First-principles data

When MoOCl4 adsorbed on a full inhibitor layer of ethanol (bound by EtOH + OH* → C2H5O* + H2O; 3.4 per nm²), less one molecule per cell, on amorphous SiO2 with 4.1×10¹⁴ OH/cm² (surface cell area 1.45 nm², p = 10 Pa) is calculated with transition-state theory on r²SCAN+rVV10 (remark: not checked against measurements; one patch of a glass that a learned potential made; the slab has a lower form; with estimated vibrations), the log10 θ_mol,eq (fractional, non-reactive) at 400 °C is -6.5.